Simulation summary

Formula & System & Theory & Remark & Result \\
\hline
(10$\bar{1}$0)-plane 180° domain wall of wz-Ga$_{0.685}$Sc$_{0.315}$N & IDB* zigzag wall, one random alloy configuration, 216-site supercell & PBEsol on r²SCAN+rVV10 geometries & not checked against measurements & areal energy density of the domain wall 195 mJ/m²; average Peierls-type barrier for one-step motion of a flat domain wall 322 mJ/m² \\
(21$\bar{3}$0)-plane 180° domain wall of wz-ZnS & IDB*, kink density 1 per 2.5 cells, wall displacement via kink migration & PBEsol & not checked against measurements & areal energy density of the domain wall 178.4 mJ/m²; Peierls barrier of the domain wall per unit area 91.0 mJ/m²; ΔP between the adjacent domains 129.0 μC cm⁻² \\
(10$\bar{1}$0)-plane 180° domain wall of wz-Al$_{0.630}$Sc$_{0.370}$N & IDB* zigzag wall, one random alloy configuration, 216-site supercell & PBEsol on r²SCAN+rVV10 geometries & not checked against measurements & areal energy density of the domain wall 147 mJ/m²; average Peierls-type barrier for one-step motion of a flat domain wall 280 mJ/m² \\
(100) 180° domain wall in orthorhombic Pca21 Hf$_{0.5}$Zr$_{0.5}$O$_2$ & with the tetragonal pattern reversed and the polar layers in register, cations ordered in planes that alternate along c & r2SCAN & not checked against measurements & areal energy density of the domain wall 282.7 mJ/m²; barrier for the whole wall to move one step, with oxygen staying in its cation tetrahedron 922.0 mJ/m²; polarization jump across the domain wall, O kept within its cation tetrahedron 103.7 μC cm⁻² \\
the 180° domain wall on (100) in polar orthorhombic (Pca21) ZrO2 & with the tetragonal pattern kept and the polar layers shifted by half a cell, at -1% biaxial strain across the polar axis & r²SCAN+rVV10 & not checked against measurements & areal energy density of the domain wall 404.8 mJ/m²; barrier for the whole wall to move one step, with oxygen staying in its cation tetrahedron 3.7 mJ/m²; critical electric field for barrier-free sideways motion of the whole domain boundary at 0 K, with no O leaving its cation tetrahedron 0.31 MV/cm; polarization jump across the domain wall, O kept within its cation tetrahedron 114.3 μC cm⁻²; excess length normal to the domain wall -4 pm \\
(11$\bar{2}$0)-plane 180° domain wall of wz-LiI & armchair inversion domain wall, biaxial strain of +3% normal to the polar axis & PBEsol & not checked against measurements & areal energy density of the domain wall 18.3 mJ/m²; Peierls barrier of the domain wall per unit area 20.2 mJ/m²; ΔP between the adjacent domains 39.3 μC cm⁻² \\
(21$\bar{3}$0)-plane 180° domain wall of wz-MgSe & kinked IDB*, kink spacing 2½ cells, migrating by kink motion, +3% biaxial strain perpendicular to the polar axis & HSE06 on r²SCAN+rVV10 geometries & not checked against measurements & areal energy density of the domain wall 59.6 mJ/m²; Peierls barrier of the domain wall per unit area 43.6 mJ/m² \\
(11$\bar{2}$0)-plane 180° domain wall of wz-BeO & armchair inversion domain wall, biaxial strain of -4% normal to the polar axis & PBEsol & not checked against measurements & areal energy density of the domain wall 309.8 mJ/m²; Peierls barrier of the domain wall per unit area 374.6 mJ/m²; ΔP between the adjacent domains 275.1 μC cm⁻² \\
(010) 180° domain wall in orthorhombic Pca21 HfO$_2$ & wall model: tetragonal pattern reversed, polar layers in register (local Pbca symmetry), ε$_{biaxial}$ = +2% across the polar axis & HSE06 on r²SCAN+rVV10 geometries & not checked against measurements & areal energy density of the domain wall 37.2 mJ/m²; energy barrier for rigid translation of the entire wall by one step, O crossing the cation plane 297.0 mJ/m² \\
(10$\bar{1}$0)-plane 180° domain wall of wz-CuBr & zigzag-oriented inversion boundary, IDB* structure & RPA@r²SCAN on r²SCAN+rVV10 geometries & not checked against measurements; a lower form on the path isn't counted; in a short cell, with convergence untested & areal energy density of the domain wall 90 mJ/m²; Peierls barrier of the domain wall per unit area 89.0 mJ/m² \\
(21$\bar{3}$0)-plane 180° domain wall of wz-GaN & kinked IDB*, kink spacing 2½ cells, migrating by kink motion, -1% biaxial strain perpendicular to the polar axis & r2SCAN & not checked against measurements & areal energy density of the domain wall 389 mJ/m²; Peierls barrier of the domain wall per unit area 224.8 mJ/m²; ΔP between the adjacent domains 275.1 μC cm⁻² \\
(31$\bar{4}$0)-plane 180° domain wall of wz-MgS & kinked IDB*, kink spacing 3½ cells, migrating by kink motion, -3% biaxial strain perpendicular to the polar axis & LDA on r²SCAN+rVV10 geometries & not checked against measurements & areal energy density of the domain wall 127.3 mJ/m²; Peierls barrier of the domain wall per unit area 69.1 mJ/m² \\